First-principles data

amorphous InGaZnO4 (a-InGaZnO4), O atom (bonded to 1 In and 2 Ga; 3.19 Å from the defect) at an O vacancy holding one H (charge +1; as H on metal; the missing O was bonded to 2 In and 2 Zn; nearest metals In at 2.0 Å, Zn at 2.2 Å, Zn at 2.2 Å, In at 2.6 Å and Zn at 3.2 Å) by DFT (r2SCAN) (remark: such values missed their lab check; a learned potential made the glass; the sign means little, as η is near 1) -> C_Q(¹⁷O) 4.77 MHz, quadrupole asymmetry parameter η 0.98